Cd3Te2Se (Cc, monoclinic) by r2SCAN with independent particles and HSE06's gap, at long wavelengths → long-wave birefringence by independent particles 0.001, long-wave refractive index by independent particles 2.62
Y3In2Ga3O12 (Ia-3d) by an independent-particle absorption spectrum (r2SCAN, shifted to HSE06's gap) → long-wave birefringence by independent particles 0.000, spread of the onset of absorption between polarisations 0.00 eV, long-wave refractive index by independent particles 1.90, electronic permittivity by independent particles 3.61, absorption coefficient at 589 nm 0.00 per μm, birefringence at 589 nm, if that lies below the direct gap 0.000
Cu3Co3Te2O12 (R-3) by r2SCAN+U with independent particles and r2SCAN+U's gap, at long wavelengths → long-wave birefringence by independent particles 0.070, long-wave refractive index by independent particles 2.20
zinc-blende indium phosphide by r2SCAN+rVV10 with independent particles and HSE06's gap, at long wavelengths → long-wave birefringence by independent particles 0.000, long-wave refractive index by independent particles 3.02 [experiment: refractive index = 3.41 (at the band-gap energy)]